Computed values

crystal  symmetry  case  functional  remark  defect formation enthalpy ΔH_f [eV]
SrO4Cl2  -  neutral Sr vacancy in a sheet, 28-atom cell, from the pure elements  MACE-MPA-0 (machine-learned potential)  -  7.04
Nb5Ru  P4/mmm  neutral Nb-site vacancy (V_Nb) (site 3 of 3), 24-atom cell, Nb-rich  PET-MAD-S 1.6 (machine-learned potential)  -  2.58
phosphonium bromide (PH4Br)  P4/nmm  neutral Br-site vacancy (V_Br), 48-atom cell, from the pure elements  vdW-DF-cx  doubtful: it includes the strain energy of another functional's geometry  3.90
CdZn6O7  Imm2  neutral O-site vacancy (V_O) (site 4 of 4), 28-atom cell, from the pure elements  DFT (LDA)  doubtful: it includes the strain energy of another functional's geometry  3.37